DFT results

With DFT-r2SCAN, we obtain for Ba3Pt2Au3 [Cmcm] an absorptive part ε2 of the interband dielectric function averaged from 800 to 2500 nm of 20.

Calculations on La4MgSn12 [#229] with DFT-r2SCAN yield a D(EF) of 0.45 per eV per atom.